Calculations on an O atom (bonded to 3 In and 1 Zn; 3.19 Å from the defect) at an O vacancy holding one H (charge +1; as H on metal; the missing O was bonded to 1 In, 1 Ga and 1 Zn; nearest metals Zn at 1.9 Å, In at 2.1 Å, Ga at 2.7 Å, Zn at 3.4 Å and Zn at 3.4 Å) in a-InGaZnO₄ at a low density of 5.53 g/cm³ with HSE06 on r2SCAN geometries (remark: such values missed their lab check; a learned potential made the glass; includes a lasting rearrangement of the glass) yield a ¹⁷O quadrupole coupling C_Q (eQV_zz/h) of 1.37 MHz.
With HISS, we obtain for As on Si's site next to a vacancy of O in α-quartz SiO2 (P3221) (net spin 1 μB at charge 0 and 0 μB at charge -1) (remark: such values missed their lab check) a classical (Franck-Condon) emission energy for radiative electron capture at charge 0 of 1.03 eV, a vertical electron photoionization energy of the defect in charge state -1 of 4.49 eV, a classical (Franck-Condon) emission energy for radiative hole capture at charge -1 of 4.49 eV and a vertical valence-band-to-defect transition energy, initial charge 0 of 7.95 eV.